Computed values

r2SCAN+rVV10 gives wurtzite ZnO with Sc on 8.33% of the cation sites and compensating vacancies on 4.17% of the cation sites (stress-free, one quasi-random Zn42Sc4O48 cell, lowest unconstrained path found for polarization reversal in 48 formula units) a transition-state cell volume normalised by the number of cation sites of 24.01 Å^3, a saddle-point c/a ratio of 1.568 and a computed Eg (at the transition state) of 1.54 eV.

r2SCAN ΔSCF gives an O atom (bonded to 2 W at 2.05 to 2.18 Å and 2 Hf at 2.14 to 2.21 Å; 3.9 Å from the defect's centre; 1.6 Å into the orthorhombic Hf0.5Zr0.5O2 from the electrode's outer plane that the polarization points towards) at F on O's site (2.1 Å into the orthorhombic Hf0.5Zr0.5O2 from the electrode's outer plane that the polarization points towards) in a stack of W(001)/Hf₀.₅Zr₀.₅O₂/W(001) heterostructure with Hf₀.₅Zr₀.₅O₂ in the orthorhombic phase (remark: atoms' shifts narrowly missed their lab check; one small model of the interface; the oxide's binding energies are probably too high) an O 1s BE (vs. EF, calibrated to one measured line) of 531.17 eV.

RPBE on rescaled r2SCAN geometries predicts that Cl trapped at a vacancy of Si in TiSi2 (Cmcm) (the lowest of the inequivalent Si sites, Cl next to 4 Ti and 8 Si) (remark: not checked against measurements; includes the vacancy's move to another kind of site) has an interstitial Cl–vacancy binding energy without zero-point correction (positive = attractive) of 4.13 eV and a trapping energy of interstitial chlorine at the vacancy (positive if trapping is favourable, including r2SCAN zero-point energy) of 4.17 eV.

r2SCAN+rVV10 gives wurtzite ZnO in which Na replaces 8.33% of the cations and 4.17% of the O sites are left vacant for charge compensation (zero stress, single Zn₄₄Na₄O₄₆ SQS, lowest-energy unconstrained switching path found, 48 f.u. reversed) (remark: not checked against measurements) an energy barrier for polarization reversal of 49.8 meV per formula unit.

LAK on r2SCAN geometries gives an In atom (bonded to 4 O and 1 H; to 4 O without the defect; 1.94 Å from the defect) at an O vacancy holding one H (charge +1; as H on metal; the missing O was bonded to 2 In and 1 Ga; nearest metals In at 2.0 Å, Ga at 2.0 Å, In at 2.1 Å, Ga at 3.2 Å and Zn at 3.6 Å) in amorphous In-Ga-Zn oxide (In:Ga:Zn = 2:1:2) (remark: such values missed their lab check, which had only other elements; a learned potential made the glass; includes a lasting rearrangement of the glass) a ¹¹⁵In nuclear quadrupole coupling constant (C_Q) of 268 MHz.

DFT (r2SCAN) predicts that S replacing Co at the coincidence-site interface joining the (001) face of B20 CoSi to the (110) face of body-centred cubic Ta (one impurity atom per 1.15 nm², near-coincidence match of 6:15 surface cells, in-plane rotation 1°, misfit accommodated by straining the tantalum 2.7% and -3.2%) (remark: not checked against measurements; an idealized interface, with no sites tried inside the Ta; r2SCAN probably overstates its magnetism; a lower, rearranged form isn't counted; the host has moments that may be an artifact; the interface was relaxed in a higher electronic state; a lower, rearranged form on a fracture surface isn't counted; the conductor would break within itself first) has a ΔEFS of a substitutional solute, bulk CoSi site to CoSi fracture surface (negative if bound) of -5.29 eV.

LAK on r2SCAN geometries predicts that an In atom (with a share of the trapped electrons; neighbours O at 2.15, 2.16, 2.21, 2.29 and 2.50 Å; nearest metal In at 3.01 Å; 2.0 Å from the defect) at an O vacancy (charge 0; the missing O was bonded to 3 In and 1 Ga; nearest metals In at 2.0 Å, In at 2.1 Å, In at 2.1 Å, Ga at 2.3 Å and Ga at 4.0 Å) in non-crystalline In-Ga oxide of metal composition In:Ga = 2:1 (remark: such values missed their lab check, which had only other elements; a learned potential made the glass; it may ionize in a larger cell) has a ¹¹⁵In nuclear quadrupole coupling constant (C_Q) of -172 MHz and an EFG asymmetry parameter η of 0.42.

DFT (r2SCAN) gives the Ru-substituted Σ5 (210)[001] STGB (Al site) of CsCl-type NiAl (boundary loaded with 1.36 solute atoms per nm²) (remark: not checked against measurements) a segregation energy relative to the equivalent site in bulk NiAl (negative if bound), most stable site of -1.26 eV.

LC-ωPBE-D3(BJ)/SMD//B3LYP-D4 predicts that the cleavage of the Ge–Ge bond in the Ge cluster model GeH₂(GeH₃)-GeH₃ by aqueous HF₂⁻ (adduct-free direct pathway, 1 M etchant, 6 added explicit waters) (remark: this method missed its lab check; no saddle was found, so a constrained structure stands in for it) has a G(TS1) − G(separated reactants), Ge-F forms, Ge-Ge breaks, 2 H transfers, 25 °C of 166.5 kJ mol⁻¹.

optB86b-vdW on r2SCAN geometries gives a Bi dopant on a Pt site in Al₂Pt (Fm3̄m) (chemical potentials bounded by the elemental phases or spontaneous vacancy formation, competing compounds not considered) (remark: not checked against measurements) a Bi impurity formation energy in the Pt-rich limit, referenced to bulk Bi of 3.20 eV and a Bi impurity formation energy in the Al-rich limit, referenced to bulk Bi of 0.55 eV.

r2SCAN+rVV10 predicts that the reaction GeH4(g) + H* → GeH3* + H2(g) (exchange with a surface group; the molecule's H atom bonds to the surface group's H atom, and the rest of the molecule stays on the surface) at a surface N atom on H-precovered InN(0001̄) (75% H coverage of the top-layer atoms, lateral cell area 1.30 nm²) (remark: the saddle covers only part of the step) has a zero-point correction to Ea from the adsorbed state of -0.20 eV and a zero-point vibrational contribution to the energy of the activated complex, relative to the separated reactants of -0.17 eV.

CCSD(T)//ωB97X-D3(BJ) predicts that the gas-phase dissociative electron attachment e⁻ + GaF3(NHMe2) → GaF3⁻ + HNMe2 (remark: not checked against measurements) has a thermochemical onset at 0 K of 0.12 eV.

LDA on r2SCAN+rVV10 geometries gives the 180° domain wall on (010) in polar orthorhombic (Pca21) HfO2 (with the tetragonal pattern reversed and the polar layers in register, which is locally Pbca, strained across the polar axis by -1.5% along a and 0% along b) (remark: not checked against measurements) an EDW of -47 mJ/m² and a DW motion barrier for a uniform one-step displacement of the whole wall, O confined to its cation tetrahedron of 510.6 mJ/m².

optB88-vdW//rev-vdW-DF2 predicts that CC(O)CHC(CF)O adsorbed on Al/Cu-terminated η2-CuAl(001) (axes b < c < a) (remark: the same calculation in rev-vdW-DF2 missed its lab check; the surface itself rearranges; some starts fell apart, so it may be short-lived) has a ΔE_form (ref. CH₄(g), H₂O(g), HF(g), H₂(g)) of 6.59 eV.

PBEsol ΔSCF on r2SCAN+rVV10 geometries gives a C atom (in C2H5; bonded to 2 H and C, and to Ga of the surface) of reacted ZnEt2 (split into C2H5Zn (on Ga and O) and C2H5 (on Ga)) on bare β-Ga₂O₃ (010) surface (adsorbed at an areal density of 0.73/nm²) (remark: its lab check passed, but had no case like this; the surface is metastable, as it has a lower form; other products may be lower) a binding energy Eb of the carbon 1s level with respect to the vacuum level of the surface without adsorbates (calibrated to one measured line) of 289.57 eV.

RPBE ΔSCF on r2SCAN+rVV10 geometries gives a Si atom (bonded to 4 H, and to 2 Cu of the surface) of intact adsorbed SiH4 on pristine Cu(100) (adsorbed at an areal density of 0.99/nm²) (remark: its lab check passed, but had no case like this; at best metastable, as a reacted form is lower) a Si 2p3/2 binding energy (referenced to the Fermi level, calibrated to one measured line) of 100.13 eV.